Simulation summary

* Ca3Cu2Zn2P4 (P-3m1): vdW-DF2 formation enthalpy -0.86 eV atom⁻¹
* La3O (No. 182): PBEsol+U theoretical E_gap 0.00 eV